{"compound": "fluorinated (-111) facet of m-HfO2 (θ_F = 18.3 nm⁻²)", "system": "surface Hf atom (bonded to 4 F and 4 O; 2.2 Å below the adsorbate-free surface's top heavy atom) beside intact adsorbed WF6, coverage 0.76 per nm²", "method": "r2SCAN ΔSCF on r2SCAN+rVV10 geometries", "remark": "its lab check passed, but had no case like this; the surface is metastable, as it has a lower form; its calibration, in a metal, may not carry over; a bond of the surface opens; less sure for a transition metal in a compound", "Hf 4f7/2 binding energy (referenced to the vacuum level of the adsorbate-free surface, calibrated to one measured line) [eV]": 24.84}